amorphous InGaZnO4, Ga atom (bonded to 4 O; 3.75 Å from the defect) at an O vacancy (charge +2; the missing O was bonded to 3 In and 1 Ga; nearest metals In at 2.2 Å, Ga at 2.2 Å, In at 2.4 Å, In at 2.9 Å and Zn at 3.5 Å)
functional: HSE06 on r2SCAN geometries
remark: such values missed their lab check; a learned potential made the glass
quadrupole coupling C_Q of ⁷¹Ga: -12.2 MHz